* ZrVMo2N4 in P2/m, P2/m order with 67% unlike pairs: N12 (remark: doubtful: it includes the strain energy of another functional's geometry) relative energy vs. the P2/m ordering with 44% heteroatomic pairs -4.366 meV/atom